[r2SCAN] Ru at the Σ5 (001) twist grain boundary in bcc Mo, one solute atom per 0.99 nm² (remark: this method missed its lab check): impurity segregation energy from substitutional solution in bulk molybdenum, energetically most favourable site (negative if bound) = -1.13 eV
[r2SCAN] interfacial Ta at coincident Mo(110)/TiN(001), solute replacing the most open Mo atom, one per 0.84 nm², 12:10 surface-cell coincidence, 26.2° rotation, strain on TiN -1.9% and -4.1% (remark: not checked against measurements; an idealized interface, with no sites tried inside the TiN): ΔE_seg (bulk Mo substitutional reference, negative = exothermic segregation) = 0.04 eV
[RPBE] Cl segregant at the coincidence interface between Mo(110) and β-Si3N4(0001), one solute atom per 1.05 nm², with Si3N4 strained 3.6% and 1.5% to fit a 15:2 surface-cell match at 19.5° rotation (remark: not checked against measurements; an idealized interface, with no sites tried inside the Si3N4): impurity segregation energy from substitutional solution in bulk molybdenum, energetically most favourable site (negative if bound) = -3.19 eV